DFT results

When Al2RuO6 in P321 is calculated with DFT (r2SCAN), the formation enthalpy is -2.16 eV atom⁻¹. When CdTh5Se4 in R-3m is calculated with r2SCAN+rVV10, the formation enthalpy is -1.35 eV atom⁻¹. We ran DFT (r2SCAN) on YAuGe in P63mc and found that its formation enthalpy is -0.92 eV atom⁻¹. We ran DFT (r2SCAN) on Mg2Ti3O8 in P63mc and found that its formation enthalpy is -3.21 eV atom⁻¹.